DFT results

otherwise H-saturated Si(110) surface, band of the bend of SiH bonded to three Si (4 modes per cell) at the reacting site before the step GeH3* → GeH* + H2(g) (at two bonded surface atoms (Si-GeH3 and Si-H)), lateral cell size 1.3 nm²
functional: r2SCAN+rVV10
harmonic wavenumber of the band's lowest mode: 611 cm-1
harmonic wavenumber of the band's highest mode: 654 cm-1

amorphous InGaZnO4 of low density (4.75 g/cm³), O atom (bonded to 1 In, 1 Ga and 1 Zn; 2.71 Å from the defect) at an O vacancy (charge +2; the missing O was bonded to 1 In, 1 Ga and 1 Zn; nearest metals Zn at 2.3 Å, In at 3.3 Å, Ga at 3.3 Å and In at 3.6 Å)
functional: r²SCAN
remark: such values missed their lab check; a learned potential made the glass
quadrupole coupling C_Q of ¹⁷O: 4.98 MHz
field-gradient asymmetry η: 0.13

antiparallel PtS2 homobilayer switching from AbC AcB to AbC BaC stacking by interlayer sliding, biaxially strained by +4%, stacking written from the bottom layer up, anion sites capitalized
functional: LDA
remark: the same calculation in r2SCAN+rVV10 missed its lab check
width of a shear domain wall (Frenkel-Kontorova model): 2.93 nm

aqueous [Cd(C3H2O4)(H2O)6] complex, distorted capped trigonal prismatic, singlet, ligand bound by 1 carboxyl O; ligand, in any protonation state: malonate
functional: ωB97M-V/SMD//B3LYP-D4 with no outer waters
Wiberg bond order from Cd to the ligand's carboxyl O: 0.13
lowest Wiberg bond order from Cd to water: 0.06
highest Wiberg bond order from Cd to water: 0.11

cubic Ir (Fm-3m, #225), H interstitial at the 1/2⟨110⟩ edge dislocation, Burgers vector b = 1/2⟨110⟩, ξ = ⟨112⟩, glide on (111), linear defect density of 1 per 9.4 Å
functional: PBEsol
distance from H to its nearest atom (at the core): 1.78 Å
Löwdin charge of H (at the core): -0.12 e
distance of its best site from the core's centre: 3.4 Å
excess Voronoi volume of its best site in the clean core: 5.3 %

gas-phase dissociative ionization e⁻ + BMe(OEt) → B(OEt)⁺ + CH3 + 2 e⁻
functional: ωB97M-V//ωB97X-D3(BJ)
remark: not checked against measurements
thermochemical threshold energy at 0 K: 11.11 eV

clean (-111) face of ZrO2 in the monoclinic phase, surface Zr atom (bonded to 6 O, and to Cl of the adsorbate; 1.2 Å below the adsorbate-free surface's top heavy atom; one of 4 alike) beside the adsorbed product of the step HfCl4 → HfCl3* + Cl*, 0.75 nm⁻² coverage
functional: r2SCAN ΔSCF on r2SCAN+rVV10 geometries
remark: its lab check passed, but had no case like this; the product may have lower forms; less sure for a transition metal in a compound
core-level Zr 3d5/2 binding-energy shift (relative to the substrate's own line): 0.16 eV
initial-state part of the Zr 3d5/2 shift (relative to the substrate's own line): 0.16 eV
final-state (screening) part of the Zr 3d5/2 shift (relative to the substrate's own line): 0.00 eV

Ge-Cl cleavage by H2O(l) in Ge(OH)3-Cl, extra explicit H2O: 3, medium: pure water, mechanism: associative
functional: PBE0-D3(BJ)/SMD//B3LYP-D4
remark: this method missed its lab check; in ωB97M-V/SMD it lies below a neighboring minimum, so is no barrier from that side
Gibbs energy of the second transition state relative to the separated reactants (H transfer, 25 °C): 12.4 kJ/mol